According to DFT (PBEsol), Mn substituting for Al in TiCu2Al (space group Fm-3m) (1 in 8) has a lattice constant a of 5.954 Å, a mean distance from the doped site to its 8 nearest neighbours of 2.588 Å and a change in volume per atom of -0.162 %.

According to DFT (r2SCAN), Mg3PdAl3Ge2 (space group P-62m) has a lattice constant a of 6.733 Å and a lattice constant c of 4.016 Å.

At the DFT (r2SCAN) level, nitrogen replacing carbon in trigonal SnSi4C (space group #156) (sublattice concentration 1/4) shows a lattice constant a of 3.761 Å, a lattice constant c of 9.191 Å, a mean distance from the doped site to its nearest neighbour of 1.824 Å and a change in volume per atom of 0.102 %.

According to DFT (r2SCAN), tetragonal silver(II) sulfate (space group #82) has a lattice constant a of 5.892 Å and a lattice constant c of 4.683 Å.

At the DFT (r2SCAN) level, titanium replacing hafnium in tetragonal HfIrAl5 (space group #123) (sublattice concentration 1/4) shows a lattice constant a of 4.175 Å, a lattice constant c of 6.684 Å, a mean distance from the doped site to its 12 nearest neighbours of 2.878 Å and a change in volume per atom of -0.907 %.

According to DFT (r2SCAN), lead replacing tin in tetragonal CdGa2SnAs4 (space group #121) (sublattice concentration 1/5) has a lattice constant a of 5.881 Å, a lattice constant c of 11.82 Å, a mean distance from the doped site to its 4 nearest neighbours of 2.691 Å and a change in volume per atom of 0.543 %.

At the DFT (r2SCAN) level, copper replacing zinc in orthorhombic MgCdZn2Te4 (space group #38) (sublattice concentration 1/8) shows a lattice constant a of 4.402 Å, a lattice constant b of 8.880 Å, a lattice constant c of 12.77 Å, a mean distance from the doped site to its 4 nearest neighbours of 2.600 Å and a change in volume per atom of -0.825 %.

At the DFT (r2SCAN) level, tantalum replacing molybdenum in wurtzite-derived Zn3MoN4 (sublattice concentration 1/4) shows a lattice constant a of 6.512 Å, a lattice constant b of 5.636 Å, a lattice constant c of 5.307 Å, a mean distance from the doped site to its 4 nearest neighbours of 1.942 Å and a change in volume per atom of 0.630 %.

At the r²SCAN+rVV10 level, silver replacing tin in rhombohedral SnSb2Te4 (space group #166) (sublattice concentration 1/4) shows a lattice constant a of 4.300 Å, a lattice constant c of 41.40 Å, a mean distance from the doped site to its 6 nearest neighbours of 3.016 Å and a change in volume per atom of -3.126 %.

According to DFT (r2SCAN), orthorhombic MgIr2Sn2 (space group #59) has a lattice constant a of 4.320 Å, a lattice constant b of 4.452 Å and a lattice constant c of 9.773 Å.

According to DFT (r2SCAN), monoclinic Pd5Cu7 (space group #12) has a lattice constant a of 11.11 Å, a lattice constant b of 3.720 Å, a lattice constant c of 8.392 Å and a β of the conventional cell of 115.9 °.

At the DFT (r2SCAN) level, tetragonal ordered Sn0.2Si0.8 (space group #119) shows a lattice constant a of 4.001 Å and a lattice constant c of 28.46 Å.

According to DFT (r2SCAN), tetragonal Ca2MgPt4Si3 (space group #115) has a lattice constant a of 4.206 Å and a lattice constant c of 10.17 Å.

According to DFT (r2SCAN), Li substituting for Ti in Ti4Co7Ge6 (space group Im-3m) (1 in 8) has a lattice constant a of 7.583 Å, a mean distance from the doped site to its 12 nearest neighbours of 2.696 Å and a change in volume per atom of -0.323 %.

At the DFT (r2SCAN) level, cadmium replacing magnesium in tetragonal CaMgIn (space group #139) (sublattice concentration 1/10) shows a lattice constant a of 4.622 Å, a lattice constant c of 15.83 Å, a mean distance from the doped site to its 8 nearest neighbours of 3.118 Å and a change in volume per atom of -0.433 %.

According to DFT (r2SCAN), hexagonal Mg2Cu3Ga (space group #194) has a lattice constant a of 5.053 Å and a lattice constant c of 7.871 Å.